Simulation summary

formula & symmetry & theory & remark & mean electron effective mass [electron masses] \\
\hline
Ba2BiI & R-3m & GLLB-SC & - & 0.43 \\
AlLaS$_6$Sb$_2$ & R3m, No. 160 & r2SCAN+D3(BJ) & - & 0.37 \\
CaMg$_7$Se$_8$ & F$\bar{4}$3m, No. 216 & PBEsol & - & 0.19 \\
AlAs$_4$B$_2$Ga & Amm2, No. 38 & PBEsol & doubtful & 0.27 \\
BrI$_4$Na$_5$ & I4/mmm, No. 139 & r2SCAN & - & 0.30 \\
AsCl$_3$Mg$_3$ & Pm$\bar{3}$m, No. 221 & r2SCAN & - & 0.35 \\
Li$_4$N$_4$SnTi & C2/m, No. 12 & PBEsol+U & doubtful & 1.05 \\
O$_8$PbSe$_2$Tl$_2$ & R$\bar{3}$m, No. 166 & WC & - & 0.52 \\
Ag$_2$Cl$_3$HgI & P1, No. 1 & LDA & - & 0.26 \\
AlGeTe$_3$ & P$\bar{3}$1m, No. 162 & vdW-DF3-opt2 & doubtful & 0.38 \\
Li$_2$SbSe$_3$TeY & Pm, No. 6 & r2SCAN & - & 0.34 \\
Au$_2$GeSSe$_2$ & Cmc2$_1$, No. 36 & PBEsol & - & 0.39 \\
BeOsSi & I4mm, No. 107 & r2SCAN & - & 0.52 \\
CdO$_6$TeZn$_2$ & R3, No. 146 & r2SCAN & - & 0.24 \\
Cd$_2$Cs$_2$S$_4$Sr & C2/m, No. 12 & LDA & - & 0.26 \\
LiNaSc$_2$Se$_4$ & I$\bar{4}$, No. 82 & PBEsol & - & 1.65 \\